compound, space group, system, functional, result
InTe, -, "free-standing 2D crystal, in-plane uniaxial ε = +1%, ⊥ shortest lattice translation", PBE, VBM depth below vacuum 5.40 eV
Cd5BeS3Se3, P3m1, -, HSE06, calculated energy gap 1.69 eV
SrO₂, "I4/mmm, No. 139", -, r2SCAN, Voigt–Reuss–Hill shear modulus 49.01 GPa; E_VRH 123.7 GPa; elastic constant C11 178.3 GPa; elastic constant C12 68.63 GPa; elastic constant C13 41.54 GPa
Sc2AlN3, I4/mmm, "+3% uniaxial strain along [110], other dimensions held", PBE, strain-induced change in total energy 9.414 meV per atom; applied uniaxial stress (σ > 0 for tension) 9.186 GPa